{"formula": "ordered Mg₀.₇₅Hg₀.₂₅S", "sg": "Cmmm", "xc": "hybrid DFT (HSE06)", "remark": "doubtful", "hole effective mass (harmonic mean over directions) [m_e]": 0.452}
{"formula": "Ba₂MgSb₂ (barium magnesium antimonide)", "sg": "Cmc2₁", "xc": "DFT-PBEsol", "hole effective mass (harmonic mean over directions) [m_e]": 0.327, "Voigt–Reuss–Hill shear modulus [GPa]": 17.79, "aggregate Young's modulus Y (VRH) [GPa]": 44.99, "Poisson's ratio (Voigt–Reuss–Hill average)": 0.264, "polycrystalline longitudinal sound velocity [km/s]": 3.384}